| Compound | System | Theory | Remark | Reaction energy [eV] |
|---|---|---|---|---|
| a regular Al-O bond near the interface of amorphous Al2O3 on amorphous In3GaZn2O8 | 2.8 Å into the amorphous Al2O3 from interface 2, total charge 0, reaction: among the atoms of Al-O + HF, a step that breaks O-Al, Al-O, Al-O and O-H and forms Al-O, Al-O and O-H | RPBE | one path at one site in one model; an end point may not be fully relaxed; not checked against measurements | -0.12 |
| Si dangling bond with two Ge back bonds and one O back bond near the interface between a HfO₂/SiO₂ stack and Si₀.₇₅Ge₀.₂₅(001) strained to the Si lattice constant | 0.4 Å into the Si0.75Ge0.25 from interface 4, the lower (001) face of Si0.75Ge0.25 against SiO2, total charge 0, reaction: among the atoms of Si-Cl + H2O, a step that breaks Si-Cl and forms Si-O, Hf-Cl and Cl-H | r2SCAN+rVV10 | one path at one site in one model; the reactants have a lower arrangement; not checked against measurements | -1.07 |